DFT results

We ran r²SCAN with spin–orbit coupling on mobile electrons in NaMgBO3 [#15] and found that its thermopower at 600 K for a doping level of 1e+18 cm⁻³ is -489 μV K⁻¹, its thermopower at 600 K for a doping level of 1e+19 cm⁻³ is -294 μV K⁻¹ and its thermopower at 600 K for a doping level of 1e+20 cm⁻³ is -121 μV K⁻¹.

When mobile electrons in LiDyS2 [#166] is calculated with HSE06, the thermopower at 600 K for a doping level of 1e+18 cm⁻³ is -599 μV K⁻¹, the thermopower at 600 K for a doping level of 1e+19 cm⁻³ is -401 μV K⁻¹, the thermopower at 600 K for a doping level of 1e+20 cm⁻³ is -211 μV K⁻¹ and the thermopower at 600 K for a doping level of 1e+21 cm⁻³ is -69 μV K⁻¹.

When mobile electrons in RbCu3S2 [#12] is calculated with r²SCAN with spin–orbit coupling (remark: The undoped crystal's own electrons and holes change the coefficient by 10 μV/K or more up to 10¹⁸ per cm³ at 900 K, and the second set's often at heavier doping and lower temperature too. Those values hang on the gap, and on giving electrons and holes the same relaxation time. r2SCAN usually makes a gap too narrow. HSE06 gives these bands a gap of 1.54 eV), the thermopower at 600 K for a doping level of 1e+18 cm⁻³ is -430 μV K⁻¹, the thermopower at 600 K for a doping level of 1e+19 cm⁻³ is -239 μV K⁻¹ and the thermopower at 600 K for a doping level of 1e+20 cm⁻³ is -91 μV K⁻¹.

When valence-band holes in tetragonal K2SnCl6 [#128] is calculated with r²SCAN with spin–orbit coupling, the thermopower at 600 K for a doping level of 1e+18 cm⁻³ is 790 μV K⁻¹, the thermopower at 600 K for a doping level of 1e+19 cm⁻³ is 592 μV K⁻¹, the thermopower at 600 K for a doping level of 1e+20 cm⁻³ is 394 μV K⁻¹ and the thermopower at 600 K for a doping level of 1e+21 cm⁻³ is 203 μV K⁻¹.

When mobile electrons in Y2VO4(PO4) [#119] is calculated with r²SCAN with spin–orbit coupling, the thermopower at 600 K for a doping level of 1e+18 cm⁻³ is -668 μV K⁻¹, the thermopower at 600 K for a doping level of 1e+19 cm⁻³ is -470 μV K⁻¹, the thermopower at 600 K for a doping level of 1e+20 cm⁻³ is -276 μV K⁻¹ and the thermopower at 600 K for a doping level of 1e+21 cm⁻³ is -105 μV K⁻¹.

When holes in YBiSe3 [P21/m] is calculated with HSE06 with spin–orbit coupling, the thermopower at 600 K for a doping level of 1e+18 cm⁻³ is 545 μV K⁻¹, the thermopower at 600 K for a doping level of 1e+19 cm⁻³ is 348 μV K⁻¹, the thermopower at 600 K for a doping level of 1e+20 cm⁻³ is 162 μV K⁻¹ and the thermopower at 600 K for a doping level of 1e+21 cm⁻³ is 63 μV K⁻¹.

When mobile electrons in double perovskite Ba2CaTeO6 is calculated with r²SCAN with spin–orbit coupling, the thermopower at 600 K for a doping level of 1e+18 cm⁻³ is -492 μV K⁻¹, the thermopower at 600 K for a doping level of 1e+19 cm⁻³ is -297 μV K⁻¹, the thermopower at 600 K for a doping level of 1e+20 cm⁻³ is -124 μV K⁻¹ and the thermopower at 600 K for a doping level of 1e+21 cm⁻³ is -60 μV K⁻¹.

We ran HSE06 with spin–orbit coupling on holes in CaYCuSeS2 [Cmcm] and found that its thermopower at 600 K for a doping level of 1e+18 cm⁻³ is 655 μV K⁻¹, its thermopower at 600 K for a doping level of 1e+19 cm⁻³ is 458 μV K⁻¹, its thermopower at 600 K for a doping level of 1e+20 cm⁻³ is 268 μV K⁻¹ and its thermopower at 600 K for a doping level of 1e+21 cm⁻³ is 101 μV K⁻¹.

When mobile electrons in AgVF6 [#12] is calculated with HSE06 with spin–orbit coupling (remark: The electrons are so heavy that they may hop rather than move in bands, which the calculation assumes), the thermopower at 600 K for a doping level of 1e+18 cm⁻³ is -839 μV K⁻¹, the thermopower at 600 K for a doping level of 1e+19 cm⁻³ is -640 μV K⁻¹, the thermopower at 600 K for a doping level of 1e+20 cm⁻³ is -442 μV K⁻¹ and the thermopower at 600 K for a doping level of 1e+21 cm⁻³ is -245 μV K⁻¹.

When valence-band holes in C4H8Li2O8 [#2] is calculated with r²SCAN with spin–orbit coupling, the thermopower at 600 K for a doping level of 1e+18 cm⁻³ is 770 μV K⁻¹, the thermopower at 600 K for a doping level of 1e+19 cm⁻³ is 572 μV K⁻¹, the thermopower at 600 K for a doping level of 1e+20 cm⁻³ is 373 μV K⁻¹ and the thermopower at 600 K for a doping level of 1e+21 cm⁻³ is 166 μV K⁻¹.

When electrons in rock-salt PbTe [Fm-3m] is calculated with HSE06 with spin–orbit coupling, the thermopower at 600 K for a doping level of 1e+18 cm⁻³ is -125 μV K⁻¹, the thermopower at 600 K for a doping level of 1e+19 cm⁻³ is -177 μV K⁻¹ and the thermopower at 600 K for a doping level of 1e+20 cm⁻³ is -82 μV K⁻¹.

We ran HSE06 with spin–orbit coupling on valence-band holes in ordered Ba0.5Ca0.5Te2 [#125] and found that its thermopower at 600 K for a doping level of 1e+18 cm⁻³ is 490 μV K⁻¹, its thermopower at 600 K for a doping level of 1e+19 cm⁻³ is 297 μV K⁻¹ and its thermopower at 600 K for a doping level of 1e+20 cm⁻³ is 125 μV K⁻¹.

When mobile electrons in ordered GaSe0.75S0.25 [#186] is calculated with r²SCAN with spin–orbit coupling, the thermopower at 600 K for a doping level of 1e+18 cm⁻³ is -617 μV K⁻¹, the thermopower at 600 K for a doping level of 1e+19 cm⁻³ is -420 μV K⁻¹, the thermopower at 600 K for a doping level of 1e+20 cm⁻³ is -231 μV K⁻¹ and the thermopower at 600 K for a doping level of 1e+21 cm⁻³ is -89 μV K⁻¹.

When valence-band holes in Ca2PtO4 [#65] is calculated with HSE06 with spin–orbit coupling, the thermopower at 600 K for a doping level of 1e+18 cm⁻³ is 719 μV K⁻¹, the thermopower at 600 K for a doping level of 1e+19 cm⁻³ is 521 μV K⁻¹, the thermopower at 600 K for a doping level of 1e+20 cm⁻³ is 324 μV K⁻¹ and the thermopower at 600 K for a doping level of 1e+21 cm⁻³ is 144 μV K⁻¹.

When electrons in anti-Ruddlesden–Popper Ca4As2O [I4/mmm] is calculated with HSE06 with spin–orbit coupling, the thermopower at 600 K for a doping level of 1e+18 cm⁻³ is -452 μV K⁻¹, the thermopower at 600 K for a doping level of 1e+19 cm⁻³ is -258 μV K⁻¹ and the thermopower at 600 K for a doping level of 1e+20 cm⁻³ is -99 μV K⁻¹.

We ran HSE06 with spin–orbit coupling on valence-band holes in ScGeSe3 [#36] and found that its thermopower at 600 K for a doping level of 1e+18 cm⁻³ is 4 μV K⁻¹, its thermopower at 600 K for a doping level of 1e+19 cm⁻³ is 4 μV K⁻¹, its thermopower at 600 K for a doping level of 1e+20 cm⁻³ is 3 μV K⁻¹ and its thermopower at 600 K for a doping level of 1e+21 cm⁻³ is 1 μV K⁻¹.